Computed values

cubic perovskite AgNiF<sub>3</sub> in Pm-3m was studied in HSE06+D3, where its magnetic moment per atom equals 0.00 Bohr magnetons per atom.

Within r²SCAN, TlYO2Cl2 in Pmmn is found to have a magnetic moment per atom of 0.00 Bohr magnetons per atom.

Within r²SCAN, tetragonal ordered RaTe<sub>0.8</sub>Se<sub>0.2</sub> in I4/m is found to have a magnetic moment per atom of 0.00 Bohr magnetons per atom.

Within r²SCAN, orthorhombic potassium aluminate in P2<sub>1</sub>2<sub>1</sub>2<sub>1</sub> is found to have a magnetic moment per atom of 0.00 Bohr magnetons per atom.